Computed values

Compound & Symmetry & System & Method & Remark & Result & expt. \\
\hline
rhombohedral GeTe & - & +2.4% uniaxial strain along [0001] & SCAN & - & energy relative to the unstrained cell 1.956 meV/atom; uniaxial stress, positive in tension 1.028 GPa & - \\
Mg$_{5}$Se$_{2}$Te$_{3}$ & C2/m & - & PBE0 & - & computed smallest direct gap 2.260 eV & - \\
SnGe$_{2}$O$_{6}$ & C2 & -1% biaxial strain in the (010) plane & rigid-ion Morse (force field) & - & volume 18 Å³ per atom & - \\
AlTaC$_{2}$ & P3m1 & on the lattice of AlVC2 & rSCAN & - & density of states within about 0.2 eV of the Fermi level 0.108 states/eV per atom & - \\
LuNi4Sn & F-43m & -1% biaxial strain in the (001) plane & DFT-PBE & - & computed band gap 0.0 eV & - \\
InAlN$_{2}$ & Pmn2$_{1}$ & - & PBE0@PBE & - & computed smallest direct gap 2.818 eV & Al0.5In0.5N (alloy, wurtzite, P63mc): optical gap 2.56 eV (film, sputtered on sapphire, degenerate n-type 10^20-10^21 cm-3, Burstein-Moss shifted) \\
Nb$_{2}$VN$_{3}$ & C2/m & +3% biaxial strain in the (001) plane & DFT-r2SCAN & - & longest distance from Nb to its first shell of neighbours 2.242 Å; strain normal to the (001) plane -1.825 % & - \\
Zn3CTe & P3m1 & - & MACE-MPA-0 (machine-learned potential) & without LO-TO splitting & highest zone-center phonon 338 cm⁻¹ & - \\